DFT results

1. 4H-silicon carbide (P63mc), Pd_Si, 4H polytype, hexagonal (h) Si site, charge +2, no free-carrier scattering, 1e20 defects/cm³: HSE06 (partly with r2SCAN force constants) + T-matrix and Boltzmann transport (remark: the same calculation in r2SCAN missed its lab check on dopants that give free carriers; the defect's scattering is probably a little low; from a small supercell, whose images affect the defect strongly) mean phonon-defect scattering rate from the force-constant change alone (2 THz) 0.17 ns⁻¹, mean phonon-defect scattering rate from the force-constant change alone (3 THz) 0.87 ns⁻¹, mean phonon-defect scattering rate from the force-constant change alone (4 THz) 3.0 ns⁻¹, mean phonon-defect scattering rate from the force-constant change alone (6 THz) 31 ns⁻¹, mean phonon-defect scattering rate from the force-constant change alone (8 THz) 140 ns⁻¹, mean phonon-defect scattering rate from the force-constant change alone (12 THz) 79 ns⁻¹